Simulation summary

Q: What does HSE06 + Boltzmann transport with a constant mean free path give for monoclinic Au₂Ni₄Si₇ (No. 12) (crystal structure from r²SCAN, cell edges b, c, a in order of increasing length) (remark: not checked against measurements)?
A: The transverse Lorentz-force magnetoresistance Δρ/ρ (mean over three axes, B × MFP = 100 T nm) is 1.7 %, the transverse Lorentz-force magnetoresistance Δρ/ρ (mean over three axes, B × MFP = 1000 T nm) is 41 %, the longitudinal orbital MR (three-axis average, field × mean free path = 100 T nm) is 0.90 % and the longitudinal orbital MR (three-axis average, field × mean free path = 1000 T nm) is 19 %.